DFT results

| Formula | Space group | Case | Theory | Remark | Result |
|---|---|---|---|---|---|
| LiCuAl2Se4 | I-4 | - | optB88-vdW | without LO-TO splitting | maximum zone-center phonon frequency (no LO-TO splitting) 379 cm-1 |
| Rb3LaF6 | C2/m, no. 12 | - | HSE06+BSE | doubtful | ground-state direct-exciton binding energy 2.505 eV; energy of the first bright exciton 6.499 eV; index of refraction at 589 nm (excitons included) 1.474 |
| Cd2Zn3S2Se3 | Imm2 | +0.5% biaxial strain in the (001) plane | Stillinger-Weber (force field) | - | volume 23.5 Å³/atom |
| Ga4Al2P3As3 | P-4m2, no. 115 | - | HSE06 | - | calculated lowest direct bandgap 2.125 eV |
| TiAgAl5 | P4/mmm, no. 123 | - | MS2 | - | electronic DOS in a window of about ±0.2 eV centered on the Fermi energy 0.384 states/eV per atom |
| RhNi3Al4 | Im-3m, no. 229 | - | HSE06 | - | lowest optical phonon frequency at Γ (imaginary shown as negative) 120.5 cm-1 |
| HfTeS4 | C2/m, no. 12 | - | rVV10 | - | formation enthalpy -0.86 eV per atom |
| MgSbS | Pmn21, no. 31 | - | PBEsol | - | volume 22.5 Å³/atom |